formula; space group; system; experimental value; method; calculated energy band gap [eV]
vanadium dioxide (VO2); P42/mnm; in the SnO2 lattice; unstrained VO2 (monoclinic, P21/c): band gap = 0.7 eV (low-temperature semiconducting phase); TPSS; 0.0